Simulation summary

BiTi3 (space group P6_3/mmc)
functional: PBEsol
formation energy per atom: -0.2 eV/atom

NiPtRu2 (space group C2/m)
functional: MACE-MPA-0 (machine-learned potential)
formation energy per atom: 0.1 eV/atom

In4GaP2Sb3 (space group R3m)
functional: PBE+D3(BJ)
formation energy per atom: -0.1 eV/atom

Mn2PI (space group P-6m2)
functional: PBE
remark: not the ground state
formation energy per atom: 0.0 eV/atom

TiMoCN (space group R3m)
functional: BLYP
formation energy per atom: -0.7 eV/atom

CuCNTe (space group R3m)
functional: r²SCAN
remark: doubtful: it includes the strain energy of another functional's geometry
formation energy per atom: 0.3 eV/atom

orthorhombic AlGdO3
functional: PBE+U
formation energy per atom: -3.7 eV/atom
experimental value: formation enthalpy -3.7001 eV/atom (perovskite, 298 K)

CSi5 (space group P3m1)
functional: r²SCAN
remark: doubtful: it includes the strain energy of another functional's geometry
formation energy per atom: 0.3 eV/atom

Mg2GeCuO4 (space group R3m)
functional: PBE
formation energy per atom: -1.5 eV/atom

CuAl3 (space group P63/mmc)
functional: PET-OMAD-S (machine-learned potential)
formation energy per atom: 0.0 eV/atom

In6P3As2Sb (space group P3m1)
functional: PW91
formation energy per atom: -0.2 eV/atom

GaAlIn3P5 (space group Cm)
functional: PBEsol
formation energy per atom: -0.3 eV/atom

Zn2NBr (space group Pnma)
functional: MACE-MPA-0+D3(BJ) (machine-learned potential)
formation energy per atom: -0.5 eV/atom

Ti3SrBa2O9 (space group Cmmm)
functional: LAK
remark: doubtful: it includes the strain energy of another functional's geometry
formation energy per atom: -3.5 eV/atom

In2Sc5N7 (space group C2/m), ordering with C2/m symmetry, 38% of pairs unlike
functional: PBE
formation energy per atom: -1.2 eV/atom

Al2TaTi (space group P4/mmm)
functional: PET-OMat-S (machine-learned potential)
formation energy per atom: -0.3 eV/atom

CaPbHfTiO6 (space group P-42c)
functional: PBE
formation energy per atom: -2.8 eV/atom

IrNiGeSi (space group Pm)
functional: MS2
remark: doubtful: it includes the strain energy of another functional's geometry
formation energy per atom: -0.4 eV/atom

TaGeSi (space group I4mm)
functional: PBE
formation energy per atom: -0.3 eV/atom

YTaAg3Ga3 (space group P-4m2)
functional: MS2
remark: doubtful: it includes the strain energy of another functional's geometry
formation energy per atom: -0.1 eV/atom

ZrGeO4 (space group Pmmn)
functional: revTPSS
remark: doubtful: it includes the strain energy of another functional's geometry
formation energy per atom: -2.3 eV/atom

FeCrO3 (space group R3c)
functional: PBE
formation energy per atom: -1.6 eV/atom

inverse perovskite PbBa3O (space group Pm-3m)
functional: r²SCAN
formation energy per atom: -1.6 eV/atom

PbSi6C4Ge3 (space group R3m)
functional: MACE-MPA-0 (machine-learned potential)
remark: doubtful: it relaxed to a cell whose proportions differ from the given one's by over 8%
formation energy per atom: 0.1 eV/atom